BeCuGaSe₃ in No. 9 by PBE0 → calculated band-gap energy 2.78 eV